rev-vdW-DF2 predicts that CH3CH2CH on the Al-terminated (110) surface of D0₂₃ ZrAl3 (remark: this method missed its lab check) has a formation energy relative to CH4(g) and H2(g) of 1.64 eV.
optB88-vdW//rev-vdW-DF2 predicts that SiH3* on Cl-precovered Rh(211), 5.6 Cl nm⁻² (surface cell area 1.07 nm²) (remark: the same calculation in rev-vdW-DF2 missed its lab check on clean surfaces; an adsorbed state may be short-lived) has a formation energy relative to SiH4(g) and H2(g) of -1.77 eV.
rev-vdW-DF2 gives atomic H adsorbed on Co/Si-terminated CoSi(100) precovered with 0.6 iPr-dad per nm² (1.56 nm² cell, iPr-dad: 1,4-diisopropyl-1,4-diazabutadiene) (remark: this method missed its lab check on clean surfaces) a formation energy relative to H2(g) of -0.38 eV.
DFT (r2SCAN) gives near-interface N vacancy in Al2O3/Al0.25Ga0.75N(0001) (6.1 Å into the Al0.25Ga0.75N from interface 2, the N face, (000-1), of Al0.25Ga0.75N against Al2O3, at a site bonded to 1 Al + 3 Ga, Fermi level at the VBM of Al0.25Ga0.75N, against N2 molecules) (remark: one site in one model; not checked against measurements) an E_f (q = +3) of 1.90 eV, an E_f (q = +2) of 2.06 eV, an E_f (q = +1) of 2.11 eV, an E_f (q = 0) of 4.72 eV and an E_f (q = -1) of 7.62 eV.
r2SCAN+rVV10//rev-vdW-DF2 predicts that CHCHCCHO adsorbed on Ir(100) (remark: the same calculation in rev-vdW-DF2 missed its lab check) has an energy of formation from CH4(g), H2O(g) and H2(g) of 3.20 eV.
r2SCAN+rVV10//rev-vdW-DF2 predicts that AlH(dmap) adsorbed on Al-terminated NiAl(100) (dmap: 1-dimethylamino-2-propoxide) (remark: the same calculation in rev-vdW-DF2 missed its lab check) has a formation energy w.r.t. Al(s) + CH4(g) + H2O(g) + NH3(g) + H2(g) of 1.45 eV.
hybrid DFT (HSE06) gives Ge on Si's site near the interface of SiO2 on Si0.75Ge0.25(001) strained to Si (1.6 Å into the amorphous SiO2 from interface 2, at a site bonded to 4 O, Fermi level at the VBM of Si0.75Ge0.25, against Ge and Si) (remark: one site in one model; not checked against measurements) an E_f (q = 0) of 3.73 eV.
optB88-vdW//rev-vdW-DF2 gives Mo(NH3)P(PF3) adsorbed on the Mo/N-terminated (001) surface of β-Mo2N (remark: the same calculation in rev-vdW-DF2 missed its lab check; some starts fell apart, so it may be short-lived) a formation energy w.r.t. Mo(s) + HF(g) + PH3(g) + NH3(g) + H2(g) of -5.22 eV.
optB88-vdW//rev-vdW-DF2 predicts that Ni(C2H4)Cl* on Al-terminated Ni2Al3(10-11) (remark: the same calculation in rev-vdW-DF2 missed its lab check; a bond is so stretched that an adsorbate may be little more than its pieces) has a ΔE_form (ref. Ni(s), CH4(g), HCl(g), H2(g)) of -1.29 eV.
rev-vdW-DF2 predicts that NH2 on CH2CHCH2-precovered Mo(321) (2.7 CH2CHCH2/nm²) (surface cell area 1.11 nm²) (remark: this method missed its lab check on clean surfaces) has a formation energy relative to NH3(g) and H2(g) of -1.39 eV and an adsorption energy difference from the bare surface (positive if weaker) of 0.33 eV.
HISS gives an O vacancy in amorphous Ga-Sn oxide (Ga:Sn = 1:1) (mean over sites, Fermi level at the conduction band minimum, against ½O2) (remark: a learned potential made the glass; not checked against measurements; some of its traps are shallow in r2SCAN, and may ionise in a larger cell; at some sites another trap is over 1 eV lower) an E_f (q = 0) of 3.56 eV.
hybrid DFT (HSE06) predicts that interstitial Si near the interface of Si4O5N2 on Si(001) (0.3 Å into the amorphous Si4O5N2 from interface 1, bonded to 1 N + 3 Si at charge +2, bonded to 1 O + 2 Si at charge -2, Fermi level at the VBM of Si, against Si) (remark: one site in one model; not checked against measurements) has an E_f (q = 0) of 0.64 eV.
DFT (r2SCAN) gives an O-vacancy defect close to the Al2O3 (amorphous)/ZnO(11-20) heterointerface (1.3 Å into the amorphous Al2O3 from interface 2, at a site bonded to 2 Al + 1 Zn, Fermi level at the VBM of ZnO, against O2 molecules) (remark: one site in one model; a lower structure may be missing; not checked against measurements) an E_f (q = +2) of 0.40 eV.
DFT (r2SCAN) gives H interstitial defect in the vicinity of the orthorhombic Hf0.5Zr0.5O2(100)/a-Al2O3 interface (0.1 Å into the amorphous Al2O3 from interface 1, bonded to 1 O at charge +1, bonded to 2 Al at charge -1, Fermi level at the VBM of orthorhombic Hf0.5Zr0.5O2, against H2 molecules) (remark: one site in one model; not checked against measurements) an E_f (q = +1) of -2.30 eV.
DFT (r2SCAN) gives interstitial O near the interface of amorphous Al2O3 on amorphous InGaZn4O7 (0.1 Å into the amorphous Al2O3 from interface 1, bonded to 2 O at charge +2, bonded to 2 Al + 3 Zn at charge -2, Fermi level at the VBM of amorphous InGaZn4O7, against O2 molecules) (remark: one site in one model; not converged with the cell's size; not checked against measurements) an E_f (q = 0) of 1.27 eV.
hybrid DFT (HSE06) gives interstitial H in amorphous In-Zn-O with an In/Zn atomic ratio of 1/1 (mean over 9 sites with 1 In + 1 Zn around the site, Fermi level at the conduction band minimum, against ½H2) (remark: a learned potential made the glass; not checked against measurements; some of its traps are shallow in r2SCAN, and may ionise in a larger cell) a q = -1 formation energy (hydride-only data for q = -1) of 1.23 eV.
HISS predicts that O vacancy near the amorphous HfO2/amorphous In2O3 interface (distance to interface 1 = 4.1 Å, in a-HfO2, Hf coordination number 4, EF − E_VBM(a-In2O3) = 0, μ from the O2 molecule) (remark: one site in one model; not checked against measurements) has an E_f (q = 0) of 6.60 eV.
r2SCAN+rVV10//rev-vdW-DF2 gives CH adsorbed on Si-terminated tetragonal WSi2(112) precovered with 4.8 F per nm² (1.24 nm² cell) (remark: the same calculation in rev-vdW-DF2 missed its lab check on clean surfaces) a formation energy relative to CH4(g) and H2(g) of 0.91 eV.
RPBE//rev-vdW-DF2 predicts that SiH2CH3 adsorbed on Si-terminated TaSi2(10-12) precovered with 9.2 Cl per nm² (1.53 nm² cell) (remark: the same calculation in rev-vdW-DF2 missed its lab check on clean surfaces; the surface itself rearranges; the layer rearranges into a higher form than its reference, and a lower one may exist; an adsorbed state may be short-lived; the layer has a lower arrangement that the search missed; may include a further rebuilding of the surface; the layer is metastable) has an energy of formation from CH4(g), SiH4(g) and H2(g) of 1.80 eV and an adsorption energy difference from the bare surface (positive if weaker) of 1.84 eV.
HISS predicts that a vacant O site near the interface of orthorhombic-phase HfO2(100) on amorphous SiO2 (3.3 Å into the amorphous SiO2 from interface 2, at a site bonded to 2 Si, Fermi level at the VBM of orthorhombic HfO2, against O2 molecules) (remark: one site in one model; not checked against measurements) has an E_f (q = +2) of 1.56 eV, an E_f (q = +1) of 4.43 eV and an E_f (q = 0) of 5.87 eV.
rev-vdW-DF2 predicts that atomic Al adsorbed on Al/Cu-terminated η2-CuAl(001) (axes b < c < a) (remark: this method missed its lab check) has an E_f vs. bulk Al of 0.15 eV.
optB88-vdW//rev-vdW-DF2 gives Hf(N(CH3)2)3 adsorbed on Si-terminated HfSi(210) (axes b < c < a) (remark: the same calculation in rev-vdW-DF2 missed its lab check) a ΔE_form (ref. Hf(s), CH4(g), NH3(g), H2(g)) of 1.15 eV.
hybrid DFT (HSE06) predicts that interstitial O atom in the vicinity of the SiO2/Si3N4 interface (distance 1.4 Å into a-Si3N4 from interface 2, bonding: 2 Si (charge +2), 2 Si (charge -2), EF = VBM of a-Si3N4, referenced to O2 molecules) (remark: one site in one model; its depth differs with its charge; not checked against measurements) has an E_f (q = -1) of 2.15 eV and an E_f (q = -2) of 2.83 eV.
HISS predicts that interstitial H near the interface of HfO2 on GaN(0001) (4.6 Å into the amorphous HfO2 from interface 2, the N face, (000-1), of GaN against HfO2, bonded to 1 O at charge +1, bonded to 3 Hf at charge -1, Fermi level at the VBM of GaN, against H2 molecules) (remark: one site in one model; the H stays a proton, with its electrons on the stack's own atoms; not checked against measurements) has an E_f (q = 0) of 1.49 eV.